DFT results

Pt$_4$CoNiCu$_8$ in P2/m / r2SCAN meta-GGA / mean separation ⟨d⟩ between nickel and its 12 closest neighbors: 2.578 Å / mean separation ⟨d⟩ between cobalt and its 12 closest neighbors: 2.581 Å
Hf3Zr4CN6 in P1, neutral N vacancy (site 2 of 6), 28-atom cell / r2SCAN meta-GGA / near-Fermi-level density of states (DOS, window half-width ≈ 0.4 eV): 0.288 states/eV per atom